First-principles data

Ni$_{8}$PtSi$_{3}$ (#2), middle dopant–dopant configuration; r²SCAN; minimum Pt–Pt separation: 3.122 Å
La$_{6}$Rh$_{10}$Pt$_{2}$Ga$_{3}$As$_{9}$ (#3), dopants far apart; r²SCAN; minimum Pt–Pt separation: 6.082 Å
Fe$_{8}$Al$_{7}$Pt (#139), two solute atoms near each other; PBEsol; minimum Pt–Pt separation: 2.711 Å
PtAu5Zn2 (R-3m), far pair; r²SCAN; minimum Pt–Pt separation: 5.141 Å